Calculated properties

- InGaZnO4 in the amorphous state, H atom (neighbours Zn at 1.80 Å (which has 4 O); nearest O at 2.31 and 2.42 Å) with the most spin in its sphere at interstitial H (charge 0; as H on metal; nearest metals Zn at 1.8 Å, Ga at 2.5 Å, Ga at 2.6 Å, Ga at 2.8 Å and Zn at 2.9 Å): r²SCAN (remark: a learned potential made the glass; the structure isn't a minimum in HSE06; this form is never the stable one in HSE06) A_iso(¹H) 1071 MHz, principal ¹H hyperfine coupling constant of least magnitude 1069 MHz, ¹H hyperfine coupling tensor principal component (intermediate in magnitude) 1071 MHz, principal ¹H hyperfine coupling constant of greatest magnitude 1074 MHz
- alpha-cristobalite SiO2(101) with 4.9 surface hydroxyls per nm² present as single silanols, reaction O-H* + HfCl4 → O-HfCl3* + HCl, lateral cell area 1.63 nm², under 10 Pa of gas: transition-state theory on optB88-vdW//r2SCAN+rVV10 (remark: not checked against measurements) E_a,des of the gaseous product at 250 °C (Arrhenius) 0.28 eV, log10 of the desorption rate constant of the gaseous product in s⁻¹ at 250 °C 12.8